BaRh<sub>2</sub>B<sub>2</sub>N (I4/mmm, No. 139) by DFT (r2SCAN) → absorption of a small sphere in water (400 to 700 nm) 16 μm²/μm³, absorption of a small sphere in water (700 to 1350 nm) 8.8 μm²/μm³
intermetallic Ti<sub>3</sub>RhIr<sub>2</sub>Ga<sub>3</sub> (P-62m, No. 189) by DFT (r2SCAN) → absorption of a small sphere in water (400 to 700 nm) 10 μm²/μm³, absorption of a small sphere in water (700 to 1350 nm) 2.1 μm²/μm³
silver copper selenide Ag<sub>5</sub>CuSe<sub>4</sub> (Immm, No. 71) by DFT (r2SCAN) → absorption of a small sphere in water (400 to 700 nm) 11 μm²/μm³, absorption of a small sphere in water (700 to 1350 nm) 16 μm²/μm³
Y<sub>4</sub>N<sub>3</sub>S (R-3m, No. 166) by DFT (r2SCAN) → absorption of a small sphere in water (400 to 700 nm) 3.6 μm²/μm³, absorption of a small sphere in water (700 to 1350 nm) 30 μm²/μm³
intermetallic In<sub>2</sub>Ga<sub>3</sub>Bi<sub>2</sub> (C2/m, No. 12) by r²SCAN+rVV10 → absorption of a small sphere in water (400 to 700 nm) 7.8 μm²/μm³, absorption of a small sphere in water (700 to 1350 nm) 1.8 μm²/μm³
intermetallic RuPt<sub>3</sub> (P4/mmm, No. 123) by DFT (r2SCAN) → absorption of a small sphere in water (400 to 700 nm) 8.5 μm²/μm³, absorption of a small sphere in water (700 to 1350 nm) 1.6 μm²/μm³
SrNiCu3 (Cmcm) by DFT (r2SCAN) → absorption of a small sphere in water (400 to 700 nm) 23 μm²/μm³, absorption of a small sphere in water (700 to 1350 nm) 5.3 μm²/μm³
gadolinium iridium boride GdIr<sub>3</sub>B<sub>2</sub> (P6/mmm, No. 191) by DFT (r2SCAN) → absorption of a small sphere in water (400 to 700 nm) 11 μm²/μm³, absorption of a small sphere in water (700 to 1350 nm) 4.4 μm²/μm³
rubidium thallium bromide Rb<sub>4</sub>TlBr<sub>6</sub> (P4/mnc, No. 128) by r²SCAN+rVV10 → absorption of a small sphere in water (400 to 700 nm) 7.0 μm²/μm³, absorption of a small sphere in water (700 to 1350 nm) 11 μm²/μm³
yttrium iridium germanide Y<sub>2</sub>Ir<sub>3</sub>Ge (R-3m, No. 166) by DFT (r2SCAN) → absorption of a small sphere in water (400 to 700 nm) 16 μm²/μm³, absorption of a small sphere in water (700 to 1350 nm) 4.1 μm²/μm³
ordered Zr<sub>0.75</sub>Ti<sub>0.25</sub>Al<sub>2</sub> (R3m, No. 160) by DFT (r2SCAN) → absorption of a small sphere in water (400 to 700 nm) 12 μm²/μm³, absorption of a small sphere in water (700 to 1350 nm) 3.6 μm²/μm³
SrCa<sub>2</sub>GeO (P4/mmm, No. 123) by DFT (r2SCAN) → absorption of a small sphere in water (400 to 700 nm) 12 μm²/μm³, absorption of a small sphere in water (700 to 1350 nm) 4.2 μm²/μm³